{"formula": "Bi2O2S", "sg": "Pnnm", "case": "(010) surface", "xc": "r2SCAN meta-GGA", "specific surface energy [J m⁻²]": 0.45}
{"formula": "trigonal Ca24MnRu5O36", "sg": "P-3, #147", "xc": "r2SCAN meta-GGA", "largest local moment [μB]": 2.50, "μ_0M_s [T]": 0.01, "FM stabilisation energy against the most favourable competing order [meV per magnetic atom]": -10}
{"formula": "cubic Lu2AuZn", "sg": "Fm-3m, #225", "xc": "r2SCAN meta-GGA", "bulk modulus [GPa]": 91}
{"formula": "Zr3Cd3O", "sg": "Fd-3m", "xc": "r2SCAN+rVV10", "bulk modulus [GPa]": 124}
{"formula": "monoclinic CaYBiSe4", "sg": "P2/m, #10", "xc": "r2SCAN meta-GGA", "direction-averaged CLTE at 300 K (full QHA with r2SCAN) [ppm/°C]": 12.8, "fraction of the positive contribution to thermal expansion canceled by modes with negative Grüneisen parameters at 300 K (r2SCAN) [%]": 0.00}
{"formula": "SrHf(PO4)2", "sg": "C2/m", "xc": "r2SCAN meta-GGA", "volumetric mass density [g cm⁻³]": 4.55, "E_compound − E_competing phases [meV atom⁻¹]": 9, "cohesive energy (E_coh) [eV/atom]": 6.22}
{"formula": "Zn2PN3", "sg": "Cmc21", "case": "(310) surface", "xc": "r2SCAN+rVV10", "ionization potential (semilocal DFT) [eV]": 6.44, "semilocal EA [eV]": 3.31}
{"formula": "orthorhombic Pd4AuCd3", "sg": "Pmmm, #47", "xc": "r2SCAN meta-GGA", "average volume per atom [Å³ per atom]": 16.7}